Within r2SCAN with HSE06 band edges, phosphorus incorporated on the fluorine sublattice in CaF2 (space group Fm-3m, #225) (at the chemical-potential limit giving the lowest formation energy, Δμ(P) = -0.14 eV, Δμ(F) = -5.08 eV (elemental references)) (remark: not checked against measurements) is found to have a defect formation energy at the valence band maximum (q = +2) of -4.19 eV and a defect formation energy at the valence band maximum (q = +1) of 0.47 eV. Zinc incorporated on the gallium sublattice in ordered Ga0.75Al0.25P (space group P-43m, #215) (atomically ordered alloy, growth limit most favourable to defect formation, zinc and gallium chemical potentials of -0.2 and -0.65 eV, respectively, measured from the elements) was studied in r2SCAN with HSE06 band edges + a hydrogenic model with r2SCAN's band mass (remark: not checked against measurements), where its defect formation energy at the valence band maximum (q = 0) equals 1.02 eV. Interstitial ruthenium in rhombohedral BaTiO3 (space group R3m, #160) (chemical potentials referenced to the elemental phases) was studied in HSE (remark: not converged with the cell's size; a lower state may be missing; an unsure finite-size correction; a hybrid suits this metal reservoir poorly; not checked against measurements), where its defect formation energy at the valence band maximum (q = +6) equals -3.56 eV. Ag on Al's site in Al7BN8 (space group Cm) (an ordered alloy, on the 4b site with 4 N neighbours at a mean 1.90 Å, in the growth that favours it most, with chemical potentials relative to the elements of 0 eV for Ag and -2.23 eV for Al) was studied in r2SCAN with HSE06 band edges (remark: the host itself is unstable; the chemical potentials are unsure; an unsure finite-size correction; not checked against measurements), where its defect formation energy at the valence band maximum (q = +4) equals 3.48 eV, its defect formation energy at the valence band maximum (q = +3) equals 2.84 eV and its defect formation energy at the valence band maximum (q = -4) equals 20.72 eV. Within HSE, molybdenum incorporated on the silicon sublattice in Si2CN4 (space group Aea2, #41) (chemical potentials referenced to the elemental phases) (remark: a hybrid suits this metal reservoir poorly; not checked against measurements) is found to have a defect formation energy at the valence band maximum (q = -2) of 12.72 eV and a defect formation energy at the valence band maximum (q = -3) of 18.39 eV. Within r2SCAN with HSE06 band edges, platinum incorporated on the indium sublattice in ordered In0.125Al0.875N (space group Cm, #8) (ordered alloy, Δμ_Pt = -1.88 eV and Δμ_In = 0 eV relative to the elemental phases) (remark: an unsure finite-size correction; not checked against measurements) is found to have a defect formation energy at the valence band maximum (q = +3) of 3.13 eV and a defect formation energy at the valence band maximum (q = -3) of 16.65 eV. Within r2SCAN with HSE06 band edges, sulfur incorporated on the antimony sublattice in ordered AlSb0.125As0.875 (space group F-43m, #216) (atomically ordered alloy, growth limit most favourable to defect formation, sulfur and antimony chemical potentials of -2.07 and -0.54 eV, respectively, measured from the elements) (remark: not checked against measurements) is found to have a defect formation energy at the valence band maximum (q = +1) of -1.02 eV, a defect formation energy at the valence band maximum (q = -1) of 2.76 eV and a defect formation energy at mid-gap of -0.20 eV. Interstitial gold in wurtzite InN (space group P6_3mc, #186) (with Δμ_Au = -0.94 eV relative to the elemental phase) was studied in r2SCAN with HSE06 band edges (remark: an unsure finite-size correction; a lower state may be missing; the defect may not keep this charge in a larger cell; not checked against measurements), where its defect formation energy at the valence band maximum (q = +2) equals 4.30 eV. Tin incorporated on the antimony sublattice in ordered AlSb0.75As0.25 (space group P-43m, #215) (atomically ordered alloy, growth limit most favourable to defect formation, tin and antimony chemical potentials of 0 and -0.48 eV, respectively, measured from the elements) was studied in r2SCAN+rVV10 with HSE06 band edges (remark: not checked against measurements), where its defect formation energy at the valence band maximum (q = -1) equals 1.52 eV and its defect formation energy at mid-gap equals 0.80 eV. Within r2SCAN with HSE06 band edges + a hydrogenic model with r2SCAN's band mass, gadolinium incorporated on the zinc sublattice in ordered Mg0.5Zn0.5O (space group Pmc2_1, #26) (atomically ordered alloy, growth limit most favourable to defect formation, gadolinium and zinc chemical potentials of -4.45 and 0 eV, respectively, measured from the elements) (remark: the host itself is unstable; the chemical potentials are unsure; the guest's 4f shell is frozen; not checked against measurements) is found to have a defect formation energy at the valence band maximum (q = 0) of 1.98 eV. Within r2SCAN with HSE06 band edges, iridium incorporated on the beryllium sublattice in wurtzite BeO (space group P6_3mc, #186) (at the chemical-potential limit giving the lowest formation energy, Δμ(Ir) = 0 eV, Δμ(Be) = -4.52 eV (elemental references)) (remark: not converged with the cell's size; not checked against measurements) is found to have a defect formation energy at the valence band maximum (q = +1) of 2.75 eV, a defect formation energy at the valence band maximum (q = 0) of 6.80 eV, a defect formation energy at the valence band maximum (q = -1) of 12.45 eV, a defect formation energy at the valence band maximum (q = -2) of 19.10 eV and a defect formation energy at mid-gap of 6.80 eV. Ruthenium incorporated on the silicon sublattice in zircon (ZrSiO4) (at the chemical-potential limit giving the lowest formation energy, Δμ(Ru) = -1.39 eV, Δμ(Si) = -7.11 eV (elemental references)) was studied in r2SCAN with HSE06 band edges (remark: not checked against measurements), where its defect formation energy at the valence band maximum (q = +3) equals -1.48 eV, its defect formation energy at the valence band maximum (q = +2) equals -1.18 eV, its defect formation energy at the valence band maximum (q = +1) equals 0.46 eV, its defect formation energy at the valence band maximum (q = 0) equals 3.10 eV, its defect formation energy at the valence band maximum (q = -1) equals 6.93 eV and its defect formation energy at the valence band maximum (q = -2) equals 12.02 eV.